Simulation summary

crystal  space group  system  functional  remark  result
WN (tungsten mononitride)  Pm-3m  oxygen trapped by the tungsten vacancy, O next to 3 W, host N displaced off the lattice sites, including the vacancy's formation, O taken from H2O with release of H2, removed W referred to the pure element  PBEsol on rescaled r²SCAN geometries  not checked against measurements  solution energy (without zero-point energy) 2.75 eV; solution energy (with zero-point energy from r2SCAN) 2.54 eV
oxygen vacancy near the a-La2O3/a-HfO2 interface  -  4.1 Å into the amorphous HfO2 from interface 2, at a site bonded to 3 Hf  HSE06  one site in one model; a nearby site is lower; a lower state of another sort isn't counted; a lower structure may be missing; this method missed its lab check  transition level above valence band of amorphous La2O3 (+2/+1) 2.86 eV; transition level below conduction band of amorphous La2O3 (+2/+1) 1.87 eV; transition level above valence band of amorphous HfO2 (+2/+1) 3.60 eV; transition level below conduction band of amorphous HfO2 (+2/+1) 1.95 eV
Al7BN8  Cm  interstitial Zn, an ordered alloy  r2SCAN  the guest may have taken a host atom's site  Bader charge of the Zn atom (defect charge 0) 1.10 e
4H-SiC (P63mc) doped with 7.6×10²⁰ cm⁻³ In (1.56% of the Si sublattice)  -  periodic array of neutral dopants, site beside 4 C (hexagonal), at the undoped r2SCAN lattice, site symmetry 3m, no spin-orbit coupling  r2SCAN  not checked against measurements; another form is close in energy, and other methods may prefer it; its carriers are neither clearly free nor bound; the valence band edge is ill-defined  computed mean energy of the minority-spin impurity band in the gap (above the valence band edge) 0.07 eV; computed bottom of the minority-spin impurity band in the gap (above the valence band edge) -0.02 eV; computed top of the minority-spin impurity band in the gap (above the valence band edge) 0.18 eV; filling of the minority-spin impurity band in the gap 47 %; share on In of the minority-spin impurity band in the gap 10 %; share on In's neighbors of the minority-spin impurity band in the gap 25 %